Calculated properties

Formula & Space group & Case & Method & Remark & Result \\
\hline
Ni$_2$Al & P-3m1, #164 & +3% [11-20] uniaxial strain & PBEsol & - & DOS near E$_F$ (about ±0.2 eV) 0.524 states/eV per atom; strain-induced change in total energy 1.385 meV atom⁻¹; σ$_{uniaxial}$ (tensile > 0) 2.125 GPa \\
ZrTi3Si4 & Pm & +2.4% biaxial strain in the (100) plane & PBE+rVV10L & - & DOS near E$_F$ (about ±0.2 eV) 0.322 states/eV per atom \\
Ir2B3 & C2/m & +0.75% uniaxial strain along [001] & PBE & - & DOS near E$_F$ (about ±0.2 eV) 0.315 states/eV per atom \\
MgTl$_2$N$_2$ & R-3m, #166 & - & PBE & doubtful & DOS near E$_F$ (about ±0.2 eV) 0.033 states/eV per atom \\
ZrSnTe$_4$ & - & isolated sheet, in-plane ε$_{xx}$ = ε$_{yy}$ = -2% & revPBE & doubtful & DOS near E$_F$ (about ±0.2 eV) 0.341 states/eV per atom \\
hcp aluminum & - & - & r2SCAN & - & DOS near E$_F$ (about ±0.2 eV) 0.382 states/eV per atom; mean Fermi velocity ⟨v$_F$⟩ 15.22 10⁵ m/s \\
AlCu & P-1, #2 & - & LAK & - & DOS near E$_F$ (about ±0.2 eV) 0.199 states/eV per atom \\
IrNi$_2$Au & Pmmm, #47 & pressure: 4.5 GPa & MS2 & - & DOS near E$_F$ (about ±0.2 eV) 1.019 states/eV per atom; mean Fermi velocity ⟨v$_F$⟩ 3.033 10⁵ m/s; spin polarisation near the Fermi level -6.13 %; maximum spin magnetic moment on a single atom 0.621 μ_B \\
ScMn$_2$Sb$_2$ & P-3m1, #164 & +2.4% isotropic strain within the (0001) plane & PW91 & - & DOS near E$_F$ (about ±0.2 eV) 0.828 states/eV per atom; maximum spin magnetic moment on a single atom 3.311 μ_B \\
TiTa$_2$NbC$_4$ & Cm, #8 & -3% isotropic strain within the (010) plane & PBEsol & - & DOS near E$_F$ (about ±0.2 eV) 0.307 states/eV per atom; strain-induced change in total energy 44.21 meV atom⁻¹; average in-plane normal stress (+ tensile, − compressive) -22.60 GPa \\
Re$_3$Se$_5$S & - & isolated sheet & r2SCAN & - & DOS near E$_F$ (about ±0.2 eV) 0.437 states/eV per atom; spin polarisation near the Fermi level 35.04 %; maximum spin magnetic moment on a single atom 0.645 μ_B \\
CeZrNi4 & F-43m & +3% uniaxial strain along [111] & PBEsol & - & DOS near E$_F$ (about ±0.2 eV) 1.511 states/eV per atom; strain-induced change in total energy 6.842 meV atom⁻¹; σ$_{uniaxial}$ (tensile > 0) 5.165 GPa \\
TiSeTe & P-6m2 & on the lattice of MoSeTe & rev-vdW-DF2 & - & DOS near E$_F$ (about ±0.2 eV) 0.710 states/eV per atom \\
TiSSe & P-3m1, #164 & same cell size and shape as ZrSSe & PBE+D3(BJ) & doubtful & DOS near E$_F$ (about ±0.2 eV) 0.216 states/eV per atom \\
AgNiAsCl & R3m, #160 & pressure: 5 GPa & r2SCAN & - & DOS near E$_F$ (about ±0.2 eV) 0.580 states/eV per atom; mean Fermi velocity ⟨v$_F$⟩ 3.124 10⁵ m/s \\
ordered Pt$_3$Sb$_{0.5}$As$_{0.5}$ & I4mm, #107 & - & r2SCAN & doubtful & DOS near E$_F$ (about ±0.2 eV) 0.312 states/eV per atom \\
HfMoN$_2$ & P-3m1, #164 & - & PBEsol & - & DOS near E$_F$ (about ±0.2 eV) 0.292 states/eV per atom \\
Nb$_3$Al$_5$ & Pmmm, #47 & - & PBEsol & - & DOS near E$_F$ (about ±0.2 eV) 0.518 states/eV per atom \\
AgCu$_2$In & F-43m, #216 & - & LDA & - & DOS near E$_F$ (about ±0.2 eV) 0.271 states/eV per atom; mean Fermi velocity ⟨v$_F$⟩ 12.76 10⁵ m/s \\
PtPdSi2 & Pmn21 & - & LAK & - & DOS near E$_F$ (about ±0.2 eV) 0.222 states/eV per atom \\
GaN & P-6m2 & - & AM05 & - & DOS near E$_F$ (about ±0.2 eV) 0.260 states/eV per atom; mean Fermi velocity ⟨v$_F$⟩ 5.044 10⁵ m/s; energy relative to wurtzite 930.4 meV atom⁻¹ \\
CoNiSi & F-43m & on the lattice of PtNiSi & PBE & - & DOS near E$_F$ (about ±0.2 eV) 1.733 states/eV per atom; mean Fermi velocity ⟨v$_F$⟩ 1.784 10⁵ m/s; spin polarisation near the Fermi level -69.22 %; maximum spin magnetic moment on a single atom 1.581 μ_B \\
rock-salt titanium nitride & Fm-3m, #225 & +1% isotropic strain within the (110) plane & RPBE & - & DOS near E$_F$ (about ±0.2 eV) 0.451 states/eV per atom; mean Fermi velocity ⟨v$_F$⟩ 6.657 10⁵ m/s; strain-induced change in total energy 3.059 meV atom⁻¹; average in-plane normal stress (+ tensile, − compressive) 5.251 GPa \\
Co$_3$Pd & P-6m2, #187 & - & PBE & - & DOS near E$_F$ (about ±0.2 eV) 0.964 states/eV per atom; mean Fermi velocity ⟨v$_F$⟩ 3.034 10⁵ m/s; spin polarisation near the Fermi level -67.28 %; maximum spin magnetic moment on a single atom 1.788 μ_B \\